bare Mo(110) versus amorphous SiO2 with 4.1 OH per nm², initial uptake of tetrakis(dimethylamido)molybdenum after the inhibitor (dimethylamino)trimethylsilane (100 Pa; a full layer wherever it stays), precursor at 10 Pa | transition-state theory on optB88-vdW//r2SCAN+rVV10 (no better than guessing on published processes) (remark: r2SCAN+rVV10 missed its lab check on sticking probabilities; first steps on ideal surfaces, not a film's selectivity; one patch of a glass that a learned potential made; the slab has a lower form; this approach missed its lab check on selectivity; uptake on Mo(110) may be too high; uptake on SiO2 is rough) | log10[uptake rate on Mo(110) / uptake rate on SiO2] at 150 °C: 15.1 | log10[uptake rate on Mo(110) / uptake rate on SiO2] at 250 °C: 12.1